{"compound": "C2/c BiO2(100) on F-43m BN(110)", "method": "r2SCAN+rVV10", "work of separation (WoS) [J m⁻²]": 0.268, "shortest film–substrate distance [angstrom]": 3.00, "interfacial dipole [eV]": -0.00149}
{"compound": "Re(101̄1) grown on Ca₃BN₃(110)", "method": "r2SCAN+rVV10", "shortest film–substrate distance [angstrom]": 1.92, "interfacial dipole [eV]": 3.41}